compound, symmetry, case, functional, result
Zn₃Te₂I₂, No. 122, -, r²SCAN+rVV10, density ρ 5.30 g cm⁻³; cohesive energy (E_coh) 2.44 eV/atom
OsGe2, C2/m, (20-1) surface, r²SCAN+rVV10, electron work function 4.96 eV